Calculated properties

Within r2SCAN with HSE06 band edges, a zirconium-for-lutetium substitution (Zr(Lu)) in X1-lutetium orthosilicate (Wyckoff position 4e at (0.36, 0.14, 0.01)) is found to have an emission FWHM at 300 K for hole capture in charge state 0 of 0.70 eV.
Within r2SCAN with HSE06 band edges, the zinc vacancy (V(Zn)) in copper zinc indium sulfide (CuZn3InS5) (space group #1) (1a (0.99, 0.4, 0.79)) (remark: further charges may be stable) is found to have an emission bandwidth at 300 K for electron capture by a center of charge -1 of 0.23 eV.